DFT results

## free-standing Hf₀.₅Zr₀.₅O₂ slab (parent phase: monoclinic P21/c, orientation: (001), cation layers: 6), Hf and Zr in alternate planes, 2×1 cell, bare, doped with 1 Ge for Hf per 53 Å² cell, dopants in the second cation layer at the face with the lower vacuum level before doping
r2SCAN+rVV10 results
remark: not checked against measurements
mean effective co-ordination number of germanium: 4.9
⟨d_bond⟩ of Ge: 1.874 Å
mean Ge Bader charge: 2.48 e
mean change of the bond vectors well away from the dopants: 0.02 Å